Computed values

Compound	Space group	System	Method	Remark	Isotropic hyperfine constant a(²⁹Si) [MHz]	A_dip(²⁹Si) (A∥ = A_iso + 2A_dip) [MHz]
4H-SiC	P6₃mc	Be_Si–Fᵢ center, 4H polytype, charge 0, spin 1/2, on the hexagonal site of Si, about Cs symmetry, nucleus: Si with 4 C at 1.85 to 1.91 Å, 1.85 Å from the atom with the most spin, mean of 2 alike	r2SCAN on HSE06 geometries	the isotropic part lacks core polarization	29.9	0.48